Calculated properties

| Crystal | System | Method | Remark | ¹⁷O quadrupolar coupling constant C_Q [MHz] |
|---|---|---|---|---|
| amorphous InGaZnO4 | O atom (bonded to 1 In, 1 Ga and 1 Zn; 3.63 Å from the defect) at interstitial H (charge -1; as a hydroxyl; nearest metals Zn at 2.5 Å, Ga at 2.6 Å, Ga at 2.6 Å, Zn at 2.7 Å and In at 3.0 Å) | LAK on r²SCAN geometries | such values missed their lab check; a learned potential made the glass; it may ionize in a larger cell; metals trap two of the electrons, and in HSE06 such forms are almost never as stable as charge +1; includes a lasting rearrangement of the glass | 5.12 |